First-principles data

With DFT-PBEsol, we obtain for a neutral Sr-on-In antisite in SrPd4In [F-43m] (24-atom cell, from the pure elements) an energy of formation of -0.65 eV.

With DFT-r2SCAN, we obtain for a Co-for-Pd substitution (Co_Pd) (6-fold site) in TlPd2Se3 [P-3m1, trigonal] (1 in 12) a lattice parameter a of 7.377 angstrom, a lattice parameter c of 5.840 angstrom, a mean dopant-site bond length (CN = 6) of 2.407 angstrom and a volume change per atom of -3.224 %.

Calculations on Hg2Mg3ZnSSe5 [Cm] with DFT-PBEsol yield a volume per atom of 25.8 Å3/atom.

With EAM (force field), we obtain for a (0001)-oriented Ag3Mg surface [P6_3/mmc, hexagonal] (7.1 Å film) an E_surf of 0.77 J m-2.

With DFT-PBEsol, we obtain for TlZn2AgS4 [I-42m, tetragonal] a volume per atom of 21.9 Å3/atom.

With DFT-r2SCAN, we obtain for P substituting for Se (site 2 of 3) in a sheet of NiTa2Se6 (1 in 18) (remark: doubtful) a work function of 5.48 eV.

Calculations on a Si-for-As substitution (Si_As) in As2Te3 [P-1, triclinic] (1 in 14) with HSE06+D3(BJ) (remark: doubtful: it includes the strain energy of another functional's geometry) yield a ΔE_sub of 0.23 eV.

Calculations on MoTi2 [I4/mmm, tetragonal] with DFT-r2SCAN yield an electronic density of states near the Fermi level (within about 0.2 eV) of 1.530 states/eV per atom and an avg. Fermi velocity v_F of 2.743 10⁵ m/s.

Calculations on a (11-20)-oriented AuNb4SiC2 surface [P-6m2, hexagonal] (7.9 Å film) with DFT-HSE06 yield a work function of 3.95 eV.

With DFT-HSE06, we obtain for a neutral Hg-on-Zn antisite (Hg_Zn) (site 2 of 5) in ordered Hg0.375Zn0.625S [Pm, monoclinic] (32-atom cell, from the pure elements) (remark: doubtful: it includes the strain energy of another functional's geometry) an energy of formation of 1.51 eV.

Calculations on a (100)-oriented Sn4CoFe surface [I422, tetragonal] (9.5 Å film) with DFT-r2SCAN (remark: doubtful) yield a work function of 4.44 eV.

Calculations on a (110)-oriented Al2RhNb surface [P4/mmm, tetragonal] (10.4 Å film) with DFT-PBEsol yield a work function of 4.48 eV.